{"compound": "GeO", "space_group": "I4/m", "method": "r2SCAN+rVV10", "electron band mass [m_e]": 0.88}
{"compound": "CrMgRbF6", "space_group": "Imma", "method": "r2SCAN+U", "electron band mass [m_e]": 2.60}
{"compound": "RuFeSr2O6", "space_group": "Fm-3m", "method": "r2SCAN+U", "electron band mass [m_e]": 2.20}
{"compound": "C3H6N4O", "space_group": "P2_1/c", "method": "r2SCAN+rVV10", "electron band mass [m_e]": 7.80}
{"compound": "Rb4Cd3Br10", "space_group": "I4/mmm", "method": "r2SCAN+rVV10", "electron band mass [m_e]": 0.36}
{"compound": "CsLiCeO3", "space_group": "Cmcm", "method": "r2SCAN meta-GGA", "electron band mass [m_e]": 27.00}
{"compound": "AlAgCaF6", "space_group": "P-31c", "method": "r2SCAN meta-GGA", "electron band mass [m_e]": 0.63}
{"compound": "NiAg4TeO6", "space_group": "P-1", "method": "r2SCAN+U", "electron band mass [m_e]": 0.41}